DFT results

We ran r2SCAN+rVV10 on melt-quenched amorphous Si0.73Al0.17Ge0.1O1.915 (remark: a learned potential made the glass; the cells have voids) and found that its material density is 2.43 g/cm3.